We ran r2SCAN on HSE06 geometries on a Ti–B defect pair (TiMg–BMg) in Mg1 O1 (charge +2, spin 1/2, about C1 symmetry, nucleus: O with 1 Ti at 1.97 Å and 4 Mg at 2.03 to 2.12 Å, 1.97 Å from the atom with the most spin) and found that its ¹⁷O quadrupolar coupling constant CQ is 1.02 MHz and its site spin magnetisation (Voronoi-cell integration) is -0.002 electrons.
We ran DD-r2SCAN on C at the O position (CO) in rutile SnO2 (total spin moment of 0 μB in the +4 charge state and 1 μB in the +3 charge state, with a metastable structure in the +3 charge state) (remark: it has rearranged away from the named sites; one charge is never the lowest (negative U); the same atoms are lower as another defect; an unsure charge correction; such values missed their lab check) and found that its vertical photoionization energy for electron emission from charge state +3 is 2.15 eV and its classical (Franck-Condon) emission energy for radiative hole capture at charge +3 is 1.84 eV.